Calculated properties

With PBE+D3(BJ), we obtain for SnZnO₂ (P4mm, #99) (m/n superlattice, m = 1, n = 1) a highest zone-centre vibration of the computed cell of 517.9 cm⁻¹. With SevenNet-l3i5 (machine-learned potential), we obtain for SnTiLaNaO₆ (P4mm, #99) (m/n superlattice, m = 1, n = 1) a highest zone-centre vibration of the computed cell of 744.7 cm⁻¹. Calculations on InAlAsBi (Pmm2, #25) with PBEsol yield a highest zone-centre vibration of the computed cell of 309.7 cm⁻¹. With PBEsol, we obtain for In₂PSb (P-4m2, #115) a highest zone-centre vibration of the computed cell of 275.2 cm⁻¹. With PET-MAD-S 1.6 (machine-learned potential), we obtain for SnIn₅Ag₂ (P4mm, #99) a highest zone-centre vibration of the computed cell of 117.9 cm⁻¹. Calculations on TiHfO₄ (Cmmm, #65) (m/n superlattice, m = 1, n = 1) with PBEsol yield a highest zone-centre vibration of the computed cell of 800.0 cm⁻¹. With PET-OMAD-S (machine-learned potential), we obtain for Pb₄Zn (Ccce, #68) a highest zone-centre vibration of the computed cell of 135.7 cm⁻¹.